formula; symmetry; system; method; remark; result
orthorhombic PtBa2Si; Amm2, No. 38; Al-for-Si substitution, 1 in 8; r²SCAN; -; N(E) within ~0.4 eV of EF 0.603 states/eV per atom
orthorhombic Ti2HfSiO8; Imm2, No. 44; neutral Ti vacancy (site 2 of 2), 48-atom cell, from the pure elements; GGA-PBEsol; doubtful: the cell's symmetry or starting geometry may have kept it from a lower structure; defect formation enthalpy ΔHf 13.9 eV
orthorhombic Bi3IrO7; Cmcm, No. 63; S-for-O substitution (site 2 of 4), 1 in 28; r²SCAN; -; energy of substitution 2.0 eV
orthorhombic YLa3Sb4; Cmmm, No. 65; neutral Sb vacancy (next to 4 La and 2 Y), 32-atom cell, from the pure elements; GGA-PBEsol; -; defect formation enthalpy ΔHf 3.1 eV